{"formula": "Fm-3m Cu(111) on P63mc GaN(0001)A, fit 3", "xc": "r2SCAN+rVV10", "shortest distance across [Å]": 1.82, "interface dipole [eV]": -0.564}
{"formula": "LiPd(101̄1) grown on Nb₃B₄(011)", "xc": "r2SCAN+rVV10", "work of separation [J/m²]": 3.39, "shortest distance across [Å]": 2.08, "contact potential [eV]": -1.79}
{"formula": "Ca₂SnO₄(101) covered by CdF₂(110), fit 2", "xc": "r2SCAN+rVV10 with HSE06 band edges", "valence offset (film less substrate) [eV]": -2.50, "conduction offset (film less substrate) [eV]": -1.75}
{"formula": "Ba₃TiO₄(O₂)", "sg": "R3c", "xc": "r2SCAN meta-GGA", "shear modulus [GPa]": 18, "Young's modulus [GPa]": 49}
{"formula": "Ti₆SnN₃", "sg": "Cmcm", "xc": "r2SCAN meta-GGA", "formation energy [eV per atom]": -1.34}
{"formula": "Ti₄GaC₃ MAX phase", "xc": "r2SCAN meta-GGA", "volume [Å³ per atom]": 11.9}
{"formula": "LiCl(100) grown on ScAlN₂(100) [wurtzite (11-20)], fit 3", "xc": "r2SCAN+rVV10", "work of separation [J/m²]": 0.716, "shortest distance across [Å]": 1.91, "interface dipole [eV]": 0.369}
{"formula": "GaP(110) covered by MgAl₂O₄(110)", "xc": "r2SCAN+rVV10 with HSE06 band edges", "valence offset (film less substrate) [eV]": -3.47, "conduction offset (film less substrate) [eV]": 1.59}
{"formula": "t-HfO₂(101) covered by V₂MoO₈(010)", "xc": "r2SCAN+rVV10 with HSE06 band edges", "valence offset (film less substrate) [eV]": 0.305, "conduction offset (film less substrate) [eV]": -4.05}
{"formula": "TaWCo6", "sg": "P-6m2", "case": "(20-21) surface, no spin", "xc": "DFT (PBEsol)", "surface energy [J/m²]": 3.42}
{"formula": "MoO₃(100) grown on K₂S₃(110)", "xc": "r2SCAN+rVV10", "work of separation [J/m²]": 0.304, "shortest distance across [Å]": 2.60, "interface dipole [eV]": 2.36}
{"formula": "GaAs(110)–TiSi₂ interface", "xc": "r2SCAN meta-GGA", "interface energy [J/m²]": 1.23}
{"formula": "Ta(110)/La₂O₃(0001)", "xc": "r2SCAN+rVV10", "remark": "this method failed a lab check: a work of adhesion's change between two substrates", "work of separation [J/m²]": 1.65, "work of adhesion (at most twice the metal's surface energy) [J/m²]": 1.65, "contact angle [degrees]": 115}
{"formula": "hexagonal BN(0001) grown on CuInS₂(101)", "xc": "r2SCAN+rVV10", "work of separation [J/m²]": 0.242, "shortest distance across [Å]": 3.03, "interface dipole [eV]": -0.230}
{"formula": "Au(111) grown on NdAlO₃(0001), fit 4", "xc": "r2SCAN+rVV10", "shortest distance across [Å]": 2.31, "interface dipole [eV]": 1.15}
{"formula": "Ti₇BeB₈C₂", "sg": "P3̄m1", "xc": "r2SCAN meta-GGA", "volume [Å³ per atom]": 9.5}
{"formula": "BaPt/HfSiO₄ gate stack", "xc": "r2SCAN with HSE06 band edges", "remark": "a learned potential made the glass; doubtful", "hole barrier [eV]": 4.99}
{"formula": "ScPd₃(110)/AlGaN₂(100) [wurtzite (11-20)] interface, fit 2", "xc": "r2SCAN+rVV10 with HSE06 band edges", "remark": "this method failed a lab check: a barrier's change between two metals on one substrate", "electron barrier [eV]": 2.29, "hole barrier [eV]": 2.10}
{"formula": "Hf₃Nb₂AlSn₃", "sg": "P6₃/mcm", "xc": "r2SCAN meta-GGA", "density [g/cm³]": 10.28, "energy above competing phases [meV/atom]": -19, "cohesive energy [eV/atom]": 5.46, "states at Fermi level [per eV per atom]": 0.28}
{"formula": "W(110)/HfSiO₄(101)", "xc": "r2SCAN+rVV10 with HSE06 band edges", "electron barrier [eV]": 2.94}
{"formula": "P42/mnm IrO2(100) on Pmmn Cu3Al(100)", "xc": "r2SCAN+rVV10", "work of separation [J/m²]": 3.42, "shortest distance across [Å]": 1.70, "contact potential [eV]": 1.12}
{"formula": "R-3m MgCN2(01-12) on P63mc GaN(10-10)", "xc": "r2SCAN+rVV10", "work of separation [J/m²]": 1.58, "shortest distance across [Å]": 2.09, "interface dipole [eV]": -0.983}
{"formula": "MoSi₂(110)/BeTe(110) interface", "xc": "r2SCAN+rVV10 with HSE06 band edges", "remark": "this method failed a lab check: a barrier's change between two metals on one substrate", "electron barrier [eV]": 1.51, "hole barrier [eV]": 0.872}
{"formula": "Au(110) grown on MgAl₂O₄(110)", "xc": "r2SCAN+rVV10", "remark": "this method failed a lab check: work of separation", "work of separation [J/m²]": 0.813}